DFT results

formula; space group; system; functional; remark; ΔE_sub [eV]
Ni2AsBi; P-6m2; In substituting for Bi, 1 in 8; MACE-MPA-0 (machine-learned potential); -; -0.22
MoSnS₄; P6̄m2; Nb_Mo defect, 1 in 4; r2SCAN+rVV10; doubtful: it includes the strain energy of another functional's geometry; -1.20
Mo₃WN₄; P6̄m2; P_N defect (next to 3 Mo and 3 W), 1 in 16; PW91; doubtful: it includes the strain energy of another functional's geometry; 2.32
SnMg₂Se₃; Immm; Ga_Sn defect, 1 in 5; MACE-MPA-0 (machine-learned potential); -; -0.17
BiAlCa₄; P4mm; Na_Ca defect (5-fold site), 1 in 16; DFT (PBE); -; 0.53
hexagonal NiSe; P63/mmc; Al substituting for Ni, 1 in 16; MACE-MPA-0 (machine-learned potential); -; -0.54
InGa; Pm-3m; Al substituting for Ga, 1 in 16; r2SCAN meta-GGA; -; 0.29
WMoS4; P-6m2; N substituting for S (next to 3 W), 1 in 16; PET-OMat-S (machine-learned potential); doubtful: it includes the strain energy of another functional's geometry; 1.59
ZnMgGe₂O₆; R3; F_O defect (3-fold site), 1 in 24; DFT (PBEsol); -; 1.21
Mo₃WSe₈; Pmm2; Fe_Mo defect (site 2 of 3), 1 in 6; PBE+D3(BJ); -; 2.31
Ni₂CoSi₆; Immm; Al_Si defect (next to 2 Co and 2 Ni), 1 in 24; AM05; doubtful: it includes the strain energy of another functional's geometry; -0.13
ZnPdSrSi₂; I4̄m2; Cu_Zn defect, 1 in 5; PET-OMAD-S (machine-learned potential); -; -0.02
Cu2O; Pn-3m; Co substituting for Cu, 1 in 16; AM05; doubtful: it includes the strain energy of another functional's geometry; 0.98
BiSbSeTe₂; R3m; S_Se defect, 1 in 7; PBE+D3; -; -0.01
6H-ZnSe; P63mc; Al substituting for Zn (site 1 of 3), 1 in 18; DFT (PBE); doubtful: it includes the strain energy of another functional's geometry; 0.83
SiC; P3m1; P_C defect (site 5 of 5), 1 in 20; DFT (PBE); -; 2.80